DFT results

Crystal & Symmetry & System & Theory & Result \\
\hline
CsVIO$_{6}$ & P312 & - & r2SCAN shifted to the HSE06 gap & lowest photon energy with direct absorption coefficient α$_{dir}$ ≥ 1 μm⁻¹ 3.08 eV; calculated offset of the absorption onset above the band gap 0.13 eV; lowest photon energy with direct absorption coefficient α$_{dir}$ ≥ 10 μm⁻¹ 3.31 eV; α at 589 nm (direct transitions only) 0.00 per μm; maximum theoretical PV efficiency for a 0.5-micrometer-thick absorber (direct absorption only) 3.4 % \\
LaFeTeO$_{6}$ & P$\bar{3}$1c & - & r2SCAN+U & spacing between the uppermost valence band and the next one of like spin 0.00 eV \\
FeRh15Ir4 & P4/mmm & - & r2SCAN & average volume per atom 14 Å^3/atom \\
Y$_{5}$Co$_{2}$Sn & I4/mcm & 119Sn nuclear gamma resonance (NGR) spectrum & r2SCAN & tin isomer shift referenced to SnO$_{2}$ or CaSnO$_{3}$ 1.73 mm/s; Mössbauer quadrupole splitting of tin -0.20 mm/s; V$_{zz}$ at the Sn nucleus 2.38 ×10²¹ V/m²; η$_{Q}$(Sn) 0.45 \\
AgPtF6 & P-1 & - & HSE06 & calculated energy gap 1.7 eV \\
CrCoRh$_{2}$ & Pmmm & - & r2SCAN & magnetization M 0.0 μ_B/atom \\
La$_{6}$PtP$_{2}$S$_{3}$ & C2/m & - & r2SCAN+rVV10 & average Bader charge of La 1.64 e; average Bader charge of Pt -1.75 e; average Bader charge of P -1.82 e; average Bader charge of S -1.48 e \\
Nb$_{5}$GaP$_{2}$ & I4/mcm & - & r2SCAN & density of states at the Fermi level 0.49 per eV per atom \\